Calculated properties

K2HgSiTe4 (I-42m), +1.5% uniaxial strain along [001] by DFT-r2SCAN => strain-induced change in total energy 1.169 meV per atom, stress along the uniaxial loading direction (positive for tension) 0.766 GPa
Ti2NbVSi4 (Pmmm), -4.5% biaxial strain in the (010) plane by PET-OMat-S (machine-learned potential) => strain-induced change in total energy 67.05 meV per atom, mean in-plane stress (negative in compression) -18.54 GPa